DFT results

Within rev-vdW-DF2, AlPS4 (P222) is found to have a calculated band gap of 2.40 eV.
Within optB86b-vdW, AlGaB2N4 (R3m, #160) (at 20 GPa) is found to have a volume of 7.9 Å³/atom.
Within DFT (PBEsol), HgZn2SeTe2 (Cm, #8) (remark: without LO-TO splitting) is found to have a top optical phonon of 208 cm-1.
Within DFT (PBEsol), Al2CuNiPt2Ti2 (P-4m2, #115) (-1% uniaxial strain along [001]) is found to have a volume of 13.9 Å³/atom.